MgSb2Te2 [R-3m, #166] by r2SCAN+rVV10 -> density 6.01 g/cm³, crystal binding energy relative to isolated atoms 2.78 eV/atom, density of states at the Fermi level 0.487 per eV per atom
InPtTe [Pbca, #61] by r2SCAN+rVV10 -> density 10.64 g/cm³, ΔE vs. competing phases -23 meV atom⁻¹, crystal binding energy relative to isolated atoms 4.30 eV/atom, density of states at the Fermi level 0.04 per eV per atom
Mn2Co3As [P63/mmc] by DFT-r2SCAN -> density 7.76 g/cm³, crystal binding energy relative to isolated atoms 4.09 eV/atom, density of states at the Fermi level 0.50 per eV per atom
Hf2ScCN2 [P4/nmm, #129] by DFT-r2SCAN -> density 10.36 g/cm³, ΔE vs. competing phases 13 meV atom⁻¹, crystal binding energy relative to isolated atoms 7.47 eV/atom, density of states at the Fermi level 0.18 per eV per atom
PbSn3O8 [P-421m] by DFT-r2SCAN -> density 7.61 g/cm³, ΔE vs. competing phases 9 meV atom⁻¹, crystal binding energy relative to isolated atoms 4.54 eV/atom
Ca8Ba7GeO16 [Pmn21, #31] by r2SCAN0 -> density 4.80 g/cm³, ΔE vs. competing phases 108 meV atom⁻¹
AlGaZn4As2Se4 [C222, #21] by DFT-r2SCAN -> density 4.99 g/cm³, ΔE vs. competing phases 39 meV atom⁻¹, crystal binding energy relative to isolated atoms 3.06 eV/atom
WAl6Sr4O16 [I-43m, #217] by DFT-r2SCAN -> density 3.65 g/cm³, ΔE vs. competing phases 22 meV atom⁻¹, crystal binding energy relative to isolated atoms 6.25 eV/atom
CrAlBeO4 [P4122, #91] by DFT-r2SCAN -> density 4.26 g/cm³, ΔE vs. competing phases 65 meV atom⁻¹, crystal binding energy relative to isolated atoms 6.03 eV/atom
YGeTe [P-3m1] by r2SCAN+rVV10 -> density 5.58 g/cm³, crystal binding energy relative to isolated atoms 4.61 eV/atom, density of states at the Fermi level 0.191 per eV per atom
RuMgSi [P4/nmm, #129] by DFT (LDA) -> density 5.28 g/cm³, ΔE vs. competing phases 22 meV atom⁻¹, density of states at the Fermi level 0.40 per eV per atom
GaTi3Ge2Sb2Te [P-4m2, #115] by DFT-r2SCAN -> density 7.04 g/cm³, ΔE vs. competing phases 79 meV atom⁻¹, crystal binding energy relative to isolated atoms 4.04 eV/atom, density of states at the Fermi level 0.49 per eV per atom
Mo2VCr2O12 [Pbcn, #60] by DFT-r2SCAN -> density 3.44 g/cm³, ΔE vs. competing phases 37 meV atom⁻¹, crystal binding energy relative to isolated atoms 5.56 eV/atom, density of states at the Fermi level 0.17 per eV per atom
NbCu5Sm2Ba4O14 [P4/mbm, #127] by DFT-r2SCAN -> density 6.76 g/cm³, ΔE vs. competing phases -2 meV atom⁻¹, density of states at the Fermi level 0.08 per eV per atom
Li23N8H [P3m1, #156] by DFT-HSE06 -> density 1.68 g/cm³, ΔE vs. competing phases 12 meV atom⁻¹
Y7Li3Ge2S8 [P-1, #2] by DFT-r2SCAN -> density 3.95 g/cm³, ΔE vs. competing phases 15 meV atom⁻¹, crystal binding energy relative to isolated atoms 5.20 eV/atom
Cr5Si [Cmmm] by DFT-r2SCAN -> density 6.50 g/cm³, ΔE vs. competing phases 44 meV atom⁻¹, crystal binding energy relative to isolated atoms 3.75 eV/atom, density of states at the Fermi level 0.78 per eV per atom
Rh6Na11KF36 [R3, #146] by DFT-r2SCAN -> density 3.76 g/cm³, ΔE vs. competing phases 28 meV atom⁻¹, crystal binding energy relative to isolated atoms 3.78 eV/atom
Bi4Y5K3Se2 [R-3m, #166] by r2SCAN+rVV10 -> density 5.13 g/cm³, ΔE vs. competing phases 26 meV atom⁻¹, crystal binding energy relative to isolated atoms 4.08 eV/atom, density of states at the Fermi level 0.21 per eV per atom
CoNdSrSi [P4/nmm, #129] by r2SCAN+rVV10 -> density 4.87 g/cm³
Sn7Zn4Mg4As16 [P-4, #81] by r2SCAN+rVV10 -> density 4.96 g/cm³, ΔE vs. competing phases 126 meV atom⁻¹, crystal binding energy relative to isolated atoms 3.02 eV/atom, density of states at the Fermi level 0.39 per eV per atom
GaAl3Sb4 [P-43m] by r2SCAN+rVV10 -> density 4.56 g/cm³, ΔE vs. competing phases 2 meV atom⁻¹, crystal binding energy relative to isolated atoms 3.41 eV/atom
KMnO5P [Pna21, #33] by r2SCAN+U -> density 3.39 g/cm³, ΔE vs. competing phases -22 meV atom⁻¹
InLiNa4O4 [Pmmn, #59] by DFT-r2SCAN -> density 3.27 g/cm³, ΔE vs. competing phases 57 meV atom⁻¹, crystal binding energy relative to isolated atoms 3.57 eV/atom
Ni3Fe2Ca [P6/mmm, #191] by DFT-PBEsol -> density 6.63 g/cm³, ΔE vs. competing phases 106 meV atom⁻¹, density of states at the Fermi level 0.61 per eV per atom
Pb3ZrSc2B4 [P-6m2, #187] by DFT-r2SCAN -> density 8.42 g/cm³, ΔE vs. competing phases 100 meV atom⁻¹, crystal binding energy relative to isolated atoms 5.30 eV/atom, density of states at the Fermi level 0.40 per eV per atom
MoWSe2S2 [Pmma, #51] by r2SCAN+rVV10 -> density 7.16 g/cm³, ΔE vs. competing phases 12 meV atom⁻¹, crystal binding energy relative to isolated atoms 5.15 eV/atom
NbBaO3 [Cmcm, #63] by r2SCAN+rVV10 -> density 6.38 g/cm³, ΔE vs. competing phases 149 meV atom⁻¹, crystal binding energy relative to isolated atoms 6.55 eV/atom, density of states at the Fermi level 0.21 per eV per atom
CaPb2O2Br2 [C2/m] by DFT-r2SCAN -> density 6.17 g/cm³, ΔE vs. competing phases -15 meV atom⁻¹, crystal binding energy relative to isolated atoms 4.09 eV/atom
Au2W3Ta2 [I4/mmm, #139] by DFT-PBEsol -> density 18.84 g/cm³, ΔE vs. competing phases 46 meV atom⁻¹, density of states at the Fermi level 0.55 per eV per atom
Pt3W [P-6m2, #187] by DFT-r2SCAN -> density 20.71 g/cm³, ΔE vs. competing phases 142 meV atom⁻¹, crystal binding energy relative to isolated atoms 6.40 eV/atom, density of states at the Fermi level 0.77 per eV per atom
NaNbO3 (sodium niobate) [Pcca, #54] by DFT-r2SCAN -> density 3.96 g/cm³, crystal binding energy relative to isolated atoms 5.87 eV/atom; vs experimental value: NaNbO3 (Pbcm): density = 4.57 g/cm³ (theoretical (X-ray) density)